According to PBEsol on HSE06 geometries, an O vacancy (charge +1; spin moment 1 μB; 2.6 Å into the amorphous Al2O3 from the interface; nearest its centre are Al at 1.8 Å, O at 2.0 Å and O at 2.3 Å) in a stack of a-Al2O3/a-SiO2 stack (remark: atoms' shifts narrowly missed their lab check; one small model of the interface) has an initial-state Al 2p binding-energy shift caused by the defect (one atom 2.9 Å from the defect's centre) of 1.02 eV, an initial-state O 1s binding-energy shift caused by the defect (one atom 2.9 Å from the defect's centre) of 0.73 eV, an initial-state Al 2p binding-energy shift caused by the defect (one atom 3.0 Å from the defect's centre) of 0.80 eV, an initial-state O 1s binding-energy shift caused by the defect (one atom 3.0 Å from the defect's centre) of 0.10 eV, an initial-state O 1s binding-energy shift caused by the defect (one atom 3.1 Å from the defect's centre) of 0.68 eV and an initial-state O 1s binding-energy shift caused by the defect (one atom 3.2 Å from the defect's centre, the lower in value of 2 sorts there) of 0.48 eV. According to PBEsol on HSE06 geometries, interstitial H (charge -1; 2.3 Å into the GaN from the interface at the N face (000-1) of GaN; nearest its centre are H at 0.0 Å, Ga at 1.8 Å and Ga at 1.8 Å) in a stack of epitaxial Al0.25Ga0.75N on GaN(0001) with no misfit strain relaxation (remark: atoms' shifts narrowly missed their lab check; one small model of the interface; the alloy is an ordered stand-in) has an initial-state Al 2p binding-energy shift caused by the defect (one atom 3.8 Å from the defect's centre) of -0.44 eV and an initial-state Ga 2p binding-energy shift caused by the defect (mean over 2 atoms 3.8 Å from the defect's centre) of -0.40 eV.